Calculated properties

BiFeO3 (#99), at 3 GPa | r2SCAN | largest on-site spin moment 3.918 μ_B; vs observed: BiFeO3 (perovskite, R3c) at ambient pressure: ordered moment = 3.7 μB (for Fe, neutron diffraction)
TiYSc2O6 (#155), at 10 GPa | PBE | largest on-site spin moment 0.861 μ_B
Cs2Co4Zn2O7 (#136) | PBE+U | largest on-site spin moment 2.650 μ_B
NbMo2ReS8 (#187), -0.8% biaxial strain in the (0001) plane | PBE+D3(BJ) (remark: doubtful) | largest on-site spin moment 0.336 μ_B
rutile NiF2 (P42/mnm) | MS2 | largest on-site spin moment 1.725 μ_B; vs observed: ordered moment = 2 μB (rutile, for Ni)
NiSnO2Cl2, 2D sheet | LDA | largest on-site spin moment 1.462 μ_B
RbGd2Si4 (Ima2) | PBE+U | largest on-site spin moment 7.000 μ_B
HfTi2VO8 (P2), +2% uniaxial strain along [010] | LDA | largest on-site spin moment 0.790 μ_B | strain energy 2.233 meV atom⁻¹ | axial stress under uniaxial loading (tensile positive) 3.201 GPa